Compound; Space group; Theory; Nearest neighbours (Mg–Rh) [Å]; Nearest neighbours (Mg–Ga) [Å]; Nearest neighbours (Y–Rh) [Å]
Y₃Mg₃RhGa₂; P-62m, no. 189; DFT (r2SCAN); 2.76; 2.84; 2.98